DFT results

* tetragonal As2BaCu2 (I4/mmm), (101) facet, 11.8 Å film: PET-MAD-S 1.6 (machine-learned potential) surface energy γ 0.72 J m⁻²
* rhombohedral Li2Si (R-3m), (11-20) facet, 4.3 Å film: LDA (remark: doubtful: it includes the strain energy of another functional's geometry) surface energy γ 0.69 J m⁻²
* orthorhombic Mo3Ta2W (Amm2), (010) facet, 6.9 Å film: EAM (force field) surface energy γ 2.20 J m⁻²
* trigonal C4Si3Ti (P3m1), (11-20) facet, 7.8 Å film: LDA (remark: doubtful: it includes the strain energy of another functional's geometry) surface energy γ 2.52 J m⁻²
* rock salt PbSe, (110) facet, 8.8 Å film: WC (remark: doubtful: it includes the strain energy of another functional's geometry) surface energy γ 0.35 J m⁻²
* LaTe2 (Pma2), (100) surface, 6.8 Å film: vdW-DF (remark: doubtful: it includes the strain energy of another functional's geometry) surface energy γ 0.72 J m⁻²
* zinc-blende CdS (F-43m), (110) surface, 12.6 Å film: vdW-DF-cx (remark: doubtful: it includes the strain energy of another functional's geometry) surface energy γ 0.51 J m⁻²
* cubic B6Nd (Pm-3m), (110) facet, 8.7 Å film: PBEsol surface energy γ 3.07 J m⁻²
* trigonal MgSe2Zn (P3m1), (11-20) facet, 6.2 Å film: PW91 (remark: doubtful: it includes the strain energy of another functional's geometry) surface energy γ 0.41 J m⁻²
* monoclinic Cu2Ni (C2/m), (100) facet, 7.6 Å film: LDA (remark: doubtful: it includes the strain energy of another functional's geometry) surface energy γ 2.93 J m⁻²
* Fe4Ni3 (C2/m), (110) surface, 11.8 Å film: RPBE (remark: doubtful: it includes the strain energy of another functional's geometry) surface energy γ 2.32 J m⁻²
* tetragonal GeO4Sn (P-42_1m), (100) facet, 6.9 Å film: RPBE (remark: doubtful: it includes the strain energy of another functional's geometry) surface energy γ 0.61 J m⁻²